DFT (r2SCAN) run on NaKFrP (space group P-3m1) finished: bulk modulus = 8 GPa
PBE0 run on AlKSeS (space group P-1), P-1 ordering, 43% unlike pairs (remark: doubtful: it includes the strain energy of another functional's geometry) finished: energy relative to the C2 order = -0.880 meV/atom
DFT (PBEsol) run on Ti2CoVSi2 (space group R3m) finished: transverse speed of sound in a polycrystal = 3.809 km/s, elastic Debye temperature = 525.4 K
hybrid DFT (HSE06) run on WMnBaO6 (space group P312) finished: net magnetic moment = 0.33 μB per atom
GAM run on GaAgGeSe4 (space group I-4) finished: mean electron effective mass = 0.17 electron masses
PET-MAD-S 1.6 (machine-learned potential) run on V2Ni4Ge5 (space group Ibam), uniaxial strain ε = -1% along [100] finished: energy relative to the unstrained cell = 0.816 meV/atom, uniaxial stress, positive in tension = -1.851 GPa
DFT (PBEsol) run on Ag2Ti3 (space group I4/mmm) finished: elastic constant C33 = 143.4 GPa, elastic constant C44 = 85.90 GPa, Poisson's ratio (Hill average) = 0.343, longitudinal speed of sound in a polycrystal = 5.066 km/s, transverse speed of sound in a polycrystal = 2.475 km/s, elastic Debye temperature = 325.4 K
r2SCAN+D3(BJ)-ATM run on GaAl5N5As (space group P1) finished: mean electron effective mass = 0.27 electron masses
hybrid DFT (HSE06) run on Sn3NiRh2La3 (space group P-62m) finished: bulk modulus = 97 GPa
DFT (PBEsol) run on Mg2Zn3S5 (space group Imm2), +1% uniaxial strain along [010] finished: hole mass (harmonic mean over directions) = 0.479 m_e, energy relative to the unstrained cell = 0.417 meV/atom, uniaxial stress, positive in tension = 0.687 GPa
DFT-LDA run on Ag8V (space group I4/mmm) finished: net magnetic moment = 0.37 μB per atom
vdW-DF3-opt2 run on InMgRbTe2 (space group Cmme) finished: formation energy = -0.62 eV per atom